Calculated properties

formula  symmetry  case  theory  remark  result
α-quartz SiO2  P3221  S on O's site next to interstitial H, net spin 1 μB at charge 0 and 0 μB at charge -1, in a metastable form at charge 0  HSE06  one charge is never the lowest (negative U)  charge-state transition level (0/-1) referenced to the VBM 4.05 eV; charge-state transition level (0/-1) under the CBM 3.77 eV
amorphous In-Ga oxide (In:Ga = 1:2)  -  O atom (bonded to 1 In and 2 Ga at 1.85 to 2.16 Å) (the lower in coupling of 2 such), defect-free, quenched sample 6  HSE06 on r2SCAN geometries  such values missed their lab check; a learned potential made the glass  C_Q (e²qQ/h) of ¹⁷O 3.38 MHz
H abstraction from H2O* forming OH* and H* on Mo(110) functionalized with 2.3 acac per nm²  -  1.75 nm² cell, acac: acetylacetonate  harmonic transition-state theory on r2SCAN+rVV10//rev-vdW-DF2  the same calculation in rev-vdW-DF2 missed its lab check on clean surfaces' barriers; the layer has a lower arrangement that the search missed; the barrier may be too high, as the path starts above the reactants' lowest state  log10(k_1/s⁻¹), forward step, T = 200 °C 8.4; log10(k_1/s⁻¹), forward step, T = 300 °C 9.3; log10(k_1/s⁻¹), forward step, T = 400 °C 9.9
grain-boundary In in fcc Cu (Σ9 asymmetric tilt, planes (111)/(-1-15), axis [1-10])  -  one impurity atom per 1.00 nm²  RPBE  only its sign in r2SCAN was checked against measurements  ΔW_sep per solute atom (Rice-Wang), as-cleaved solute site, negative for embrittlement -0.46 eV
diamond-cubic Ge  Fd-3m, No. 227  Re_Ge defect, ground-state structure at each charge state q  DD-r2SCAN  -  charge-state transition level (0/-1) referenced to the VBM 0.06 eV; shift per unit pressure of the (0/-1) defect level measured from the valence band edge, E_T − E_V -4 meV/GPa; pressure dependence of the (0/-1) level depth below E_C, d(E_C − E_T)/dP 52 meV/GPa
B4 ZnO  -  S_O–Na_Zn, charge 0, spin 1/2, about C3v symmetry, nucleus: S with 3 Zn at 2.28 Å and 1 Na at 2.60 Å, part of the defect and with the most spin  r2SCAN on HSE06 geometries  this charge is never the stable one  ³³S nuclear quadrupole coupling constant -15.0 MHz; local spin population from Voronoi analysis 0.386 electrons
a-GaZnO (Ga:Zn = 1:1)  -  O atom (bonded to 2 Ga and 2 Zn at 1.86 to 2.11 Å), pristine, quenched model 3  HSE06 on r2SCAN geometries  such values missed their lab check; a learned potential made the glass  C_Q (e²qQ/h) of ¹⁷O 3.00 MHz
AlMe2(OiPr) adsorbed on bare In0.5Ga0.5As(110)  -  0.51 intact molecules per nm²  ωB97M-V//r2SCAN+rVV10  the same calculation in r2SCAN+rVV10 missed its lab check; the alloy is an ordered stand-in; counts from the monomer, though the vapour can be largely dimers  adsorption energy E_ads (negative = exothermic) -1.91 eV
a single Co adatom on bare rutile TiO2(110)  -  -  transition-state theory on HSE06//r2SCAN+rVV10 with r2SCAN+rVV10's prefactor  the same calculation in r2SCAN+rVV10 missed its lab check on barriers; the adatom is metastable, as it's lower once it enters or rearranges the surface; the program warned about an electronic state; may depend on the cell and k-mesh; assumes that the spin changes freely along the path; depends on the slab's thickness  surface-diffusion hop rate per path, lowest-barrier direction, 25 °C 470 s⁻¹; surface-diffusion hop rate per path, lowest-barrier direction, 100 °C 47000 s⁻¹; surface-diffusion hop rate per path, lowest-barrier direction, 250 °C 8.9e+06 s⁻¹; surface-diffusion hop rate per path, lowest-barrier direction, 400 °C 1.6e+08 s⁻¹
ZrN  Fm-3m, No. 225  Si randomly substituted for Zr, Zr-site fraction 12%, overall site fraction 5.8/100, no phonons, direction-averaged  LDA + Kubo-Greenwood on PBEsol geometries  -  ρ_0 67.2 μΩ cm; concentration-normalised residual resistivity of the defects 12 μΩ cm per % of sites
NiSi2  Fm-3m, No. 225  vacancy-mediated calcium diffusion, on the Si sublattice, in a pair with one Si vacancy  RPBE on r2SCAN geometries  the same calculation in r2SCAN missed its lab check  activation energy of diffusion at a fixed vacancy concentration 0.66 eV
an N dangling bond (backed by two Si) with added H near the interface of Si3N4 on the polar faces of GaN  -  5.4 Å into the amorphous Si3N4 from interface 1, the Ga face, (0001), of GaN against Si3N4  HSE06  one site in one model; a lower structure may be missing; a form with H as a separate proton is probably lower; not checked against measurements  E_bind of H (isolated-atom reference, positive = stable against loss of the atom), same charge 0 with and without the atom 4.76 eV; binding energy with respect to free atomic hydrogen (positive if favorable) for a Fermi level at the GaN valence band edge 3.16 eV
VO(C6H5O2)(OH)(H2O)2+ + C6H6O2 = VO(C6H5O2)2(H2O)2+ + H2O (aqueous)  -  ligand, in any protonation state: catecholate  LC-ωPBE-D3(BJ)/SMD//B3LYP-D4 with no outer waters  not checked against measurements, and ωB97M-V/SMD's mean absolute error on binding constants is 9.3 log units  base-10 logarithm of the equilibrium constant at 25 °C 0.4
α-Ga2O3 (R-3c) with Hf on 1.56% of the Ga sites (6.5×10²⁰ cm⁻³)  -  periodic array of neutral dopants, at the undoped r2SCAN lattice  r²SCAN  the same calculation in HSE06 missed its lab check  spin–orbit coupling (SOC) correction to the optical mass for rigid-band filling of the pure host to the same electron density 0.0 %
inward diffusion of O at the Si-terminated C49-TiSi2(021) surface  -  axes a < c < b, 1.2 O atoms/nm², from its most stable site on the surface to that up to 2.37 Å deep  r2SCAN+rVV10 on rescaled rev-vdW-DF2 geometries  not checked against measurements; the real surface would probably be partly covered by its own adatoms; the saddle leads to a state with a displaced host atom  overall classical barrier height (ZPE excluded) 2.67 eV
ligand-exchange pathway from SiH2I2 + SnCl4 to SiHClI2 + SnHCl3 in the gas phase  -  -  transition-state theory with Eckart tunneling on PBE0-D3(BJ)//ωB97X-D3(BJ)  not checked against measurements  log10 k at 100 °C (high-pressure limit, k in cm³ molecule⁻¹ s⁻¹) -30.4; log10 k at 200 °C (high-pressure limit, k in cm³ molecule⁻¹ s⁻¹) -27.3; log10 k at 300 °C (high-pressure limit, k in cm³ molecule⁻¹ s⁻¹) -25.3; log10 k at 400 °C (high-pressure limit, k in cm³ molecule⁻¹ s⁻¹) -23.8
TaC  Fm-3m, No. 225  freestanding 0.63-nm-thick (110)-oriented thin film, 4 atomic layers thick, [001] transport direction, T = 300 K  r²SCAN  not checked against measurements  ballistic conductance per unit width at E − E_F = -0.2 eV 5.34 G₀/nm; ballistic conductance per unit width at E − E_F = -0.1 eV 5.31 G₀/nm; ballistic conductance per unit width at E − E_F = +0.1 eV 5.06 G₀/nm; ballistic conductance per unit width at E − E_F = +0.2 eV 4.98 G₀/nm
a-InZnO (In:Zn = 1:5)  -  Zn atom (bonded to 4 O; 3.19 Å from the defect) at an O vacancy (charge +2; the missing O was bonded to 3 In and 1 Zn; nearest metals In at 2.3 Å, In at 2.4 Å, In at 2.7 Å, Zn at 2.8 Å and Zn at 3.2 Å)  r²SCAN  not checked against measurements; a learned potential made the glass; without the cell's charged background, about 0.2 eV higher per unit of positive charge; with the core hole its sign may differ  Zn 1s binding energy shift in the initial-state approximation, relative to the Zn mean in the pristine film 0.16 eV; change in the atom's initial-state Zn 1s binding energy on introducing the defect -0.02 eV
4H-SiC  -  Au_Si defect, 4H polytype, charge -2, spin 1/2, on the hexagonal site of Si, about Cs symmetry, nucleus: C with 4 Si at 1.87 to 1.90 Å, 4.79 Å from the atom with the most spin, mean of 4 alike  DD-PBE0 on HSE06 geometries  -  isotropic ¹³C hyperfine coupling constant 4.67 MHz; dipolar part of the ¹³C hyperfine interaction, (A∥ − A_iso)/2 1.22 MHz; local spin population from Voronoi analysis 0.011 electrons
hydroxylated bixbyite Y2O3(111), with 3.1 bridging OH per nm²  -  Ti atom (in C6H18N3Ti; bonded to 3 N, and to O of the surface) of the adsorbed product of the step O-H* + Ti(NMe2)4 → O-Ti(NMe2)3* + HNMe2, coverage 0.52 per nm²  r2SCAN ΔSCF on r2SCAN+rVV10 geometries  not checked against measurements; the product may have lower forms; less sure, as electrons probably drifted into a level that the hole pulls down; less sure for a transition metal in a compound  core-level Ti 2p3/2 binding-energy shift (relative to Ti bonded to 4 N in gaseous Ti(NMe2)4) -0.32 eV; final-state (screening) part of the Ti 2p3/2 shift (relative to Ti bonded to 4 N in gaseous Ti(NMe2)4) -0.59 eV
Si4O5N2 on Si(001)  -  Si dangling bond (backed by three Si, a model of the Pb1 centre) with added Br near the interface, 1.1 Å into the Si from interface 2  HSE06  one site in one model; the site was built around H, so may be tight; a lower structure may be missing; not checked against measurements  defect passivation energy with chemical potentials set by Br2 molecules (Fermi energy at Si midgap, negative if exothermic) -0.32 eV; E(products) − E(reactants) for passivation by HBr yielding 1/2 H2, with ε_F at silicon midgap 0.22 eV
ordered Hf0.5Zr0.5O2  Pc, No. 7  H_i–Ti_Hf, polar orthorhombic phase, Hf and Zr in alternate (001) planes, charge -2, spin 1/2, about C1 symmetry, nucleus: Ti with 7 O at 2.05 to 2.51 Å, part of the defect and with the most spin  r2SCAN on HSE06 geometries  -  local spin population from Voronoi analysis 0.902 electrons
elementary step CNH2* + * → CNH* + H* on Ni2Al3(10-11) with Al termination  -  -  optB88-vdW//rev-vdW-DF2  not checked against measurements  Δ_rE for separately adsorbed species -0.10 eV
CoSi2  Fm-3m  randomly placed F atoms on Co sites, 5.8 per 100 lattice sites, or 17% of the Co sites  PBEsol  many defects may have changed form on relaxing; not fully relaxed  rms displacement u_rms of atoms from their lattice sites 0.31 Å; peak principal strain w.r.t. the perfect crystal of equal volume, any cell, error up to 2 percentage points 0.8 %
Ti-doped α-Ga2O3 (space group R-3c), 1.56% Ti on the Ga sublattice, 6.5×10²⁰ cm⁻³  -  periodic neutral doping, host r2SCAN lattice, site symmetry 1, without spin-orbit coupling  r²SCAN  not checked against measurements; another form is close in energy, and other methods may prefer it; dopant states pin the Fermi level, so the carrier count is an estimate  mean energy of the second-lowest minority-spin Ti d level in the conduction band above the valence band edge 6.37 eV; lower band edge of the second-lowest Ti d minority-spin level in the CB above the VB edge 6.29 eV; E_top of the second-lowest minority-spin Ti-d resonance in the conduction band, relative to the valence-band maximum 6.41 eV; filling of the second-lowest minority-channel Ti d resonance in the conduction band 0.0 %; Ti weight of the second-lowest minority-spin Ti d state in the conduction band 53 %
first transition state for cleavage of the Ge–O bond in the SiGe cluster model Ge(SiH3)3-OH by HF2⁻ in aqueous solution  -  3 further explicit waters, etchant at 1 mol/L, associative path; at this point: Ge-F forms and 2 H transfers  ωB97M-V/SMD//B3LYP-D4  -  Ge-O Wiberg bond order (bond to the leaving group) 0.43; IAO charge on the central Ge atom 0.32 e; IAO charge q(O) of the leaving atom -0.77 e; Wiberg bond index of the forming Ge–F bond 0.24
wurtzite BeO with 16.7% Zn on the cation sublattice  -  zero stress, single Be40Zn8O48 SQS, homogeneous polarization switching via the nonpolar h-BN-like phase  r²SCAN  the same calculation in r2SCAN+rVV10 missed its lab check; real films switch at far lower fields  forward intrinsic coercive field (maximum-slope estimate from the switching path) 45.0 MV/cm; ideal coercive field from the steepest point of the switching energy profile, backward 45.8 MV/cm
tin at the coincidence-lattice interface of iridium (111) with the oxygen-terminated (0001) face of α-quartz SiO2  -  solute substitution for Ir at a distance of 0.3 Å from the interface plane, one solute per 0.83 nm², 13:4 surface-cell coincidence, 13.9° rotation, strain on SiO2 -0.4% and -0.4%  r²SCAN  not checked against measurements; an idealized interface, with no sites tried inside the SiO2; the partner has distorted  dopant or impurity segregation energy, bulk Ir substitutional site as zero (negative if trapped) -1.54 eV
TaSi2  P6222, No. 180  Os_Si defect  optB86b-vdW on r2SCAN geometries  not checked against measurements  Os impurity formation energy, referenced to bulk Os and bulk Si 1.89 eV
CHCHCCHCH* + O* -> CHCHCCHC* + OH* on Rh (100)  -  -  optB88-vdW//rev-vdW-DF2  not checked against measurements  Δ_rE for separately adsorbed species 0.40 eV
polar orthorhombic (Pca21) HfO2 with Y on 3.12% of the cation sites and V on 3.12% of the cation sites  -  stress-free, one quasi-random Hf30YVO64 cell, single domain, axis 1 the long one and 3 along the polarization as counted from fluorite  r2SCAN+rVV10  not checked against measurements  e33 piezoelectric coefficient -1.64 C/m²; e31 piezoelectric coefficient -2.41 C/m²; e32 piezoelectric coefficient -1.80 C/m²; e15 piezoelectric coefficient -0.39 C/m²; e24 piezoelectric coefficient 0.61 C/m²
regular N atom (as a self-trapping site) near the interface of SiO2 on Si3N4  -  site in the amorphous Si3N4 film, 3.1 Å off interface 1, CN = 3 (Si)  HSE06  one site in one model; the glass itself may hold the carrier; this method missed its lab check; includes rebonding  vertical charge transition level above the VBM of amorphous Si3N4 (charge -2 → -1) 1.98 eV; energy gained by relaxing the defect in charge state -1 from the geometry of charge state -2 1.88 eV; ΔQ between the relaxed geometries of charge states -1 and -2 8.5 amu^½ Å